compound, space group, system, method, remark, result, experimental value
CdB, R-3m, -, PBEsol, -, room-temperature resistivity 9.0 uOhm cm, -
HfPtNiIn, F-43m, -, PBEsol, without LO-TO splitting, top zone-centre optical mode 162 cm-1, -
Si3GeSn2, I-4m2, +1% biaxial strain in the (001) plane, PBEsol on HSE06 bands + spin-orbit coupling, -, orientation-averaged mobility of holes at 300 K 2466 cm2/V·s; mean μ_p within the strained plane at T = 300 K 2206 cm2/V·s; hole mobility perpendicular to the strained plane at 300 K 2987 cm2/V·s, -
SbB3O6, C2, -, PBEsol, -, ε(0) 8.9, -
Y2Fe2BC, Imma, -, HSE06, -, volume 15.8 Å3/atom, -
ordered AlP0.4As0.6, Cm, -, SCAN+rVV10, -, calculated E_g (direct) 2.132 eV, -
Ta4C, I4_1/amd, -, PET-OMAD-S (machine-learned potential), -, isotropic shear modulus μ (Hill approximation) 100.5 GPa; modulus of elasticity (Hill average) 264.3 GPa; C11 401.8 GPa; C12 169.2 GPa; C13 159.0 GPa; C33 367.5 GPa, -
molybdenum diphosphide (MoP2), C2/m, "+3% biaxial strain in the (001) plane, other dimensions held", PBEsol, without LO-TO splitting, top zone-centre optical mode 419 cm-1, -
Sr4OSe3, R-3m, -, PBEsol, -, C13 34.26 GPa; C33 87.36 GPa; C44 40.24 GPa; Poisson's ratio (Hill) 0.294; polycrystalline longitudinal sound velocity 4.182 km s⁻¹; polycrystalline transverse sound velocity 2.260 km s⁻¹, -
ZnIn3PSe4, P1, -, HSE06, -, volume 27.5 Å3/atom, -
TaVGa, Imma, -, LDA, -, DOS within ~0.2 eV of E_F 0.749 states/eV per atom, -
Ge2N2O, Cmc21, -1% uniaxial strain along [010], PBEsol, -, lowest zone-center optical phonon frequency (negative if imaginary) 135.9 cm-1; one-third of the trace of the high-frequency dielectric tensor 4.167; static refractive index n(0) averaged over directions 2.041, "Ge2N2O (phase not stated): refractive index 1.8 (film, GeO2 layer nitrided by long ammonia anneal)"
Mg5TiSn2, C222, -, PBEsol, -, lowest zone-center optical phonon frequency (negative if imaginary) 71.52 cm-1, -
KCl2, I4/mmm, -, HSE06, -, calculated E_g (direct) 3.766 eV, -
AgMgZnGaS4, I-4, -, DD-RSH-CAM, -, calculated band gap 3.69 eV, -
B2PSb, P-4m2, +1.12% shear strain between [110] and [001], PBEsol, -, strain-induced change in total energy 0.714 meV atom⁻¹; shear component of the stress tensor 1.451 GPa, -